First-principles data

| Formula | Space group | System | Functional | Net spin on the atom (in its Voronoi cell) [electrons] | Net s spin on the atom (in its PAW sphere) [electrons] | Net p spin on the atom (in its PAW sphere) [electrons] | Net d spin on the atom (in its PAW sphere) [electrons] |
|---|---|---|---|---|---|---|---|
| diamond cubic silicon | No. 227 | substitutional platinum dopant (PtSi), charge +1, spin 1/2, about C3v symmetry, nucleus: Pt with 4 Si at 2.36 to 2.37 Å, part of the defect, 2.37 Å from the atom with the most spin | HSE06 | 0.201 | -0.001 | 0.028 | 0.046 |